DFT results

1. ZnAl₂SiN₄ in Pm: HSE06 average Si-site bond length (4 nearest neighbors) 1.774 Å
2. ZnSiAsSb in Cc: r²SCAN average Si-site bond length (4 nearest neighbors) 2.483 Å
3. MgSiO₃ (magnesium metasilicate) in P2₁/m: HSE06+D3 average Si-site bond length (4 nearest neighbors) 1.641 Å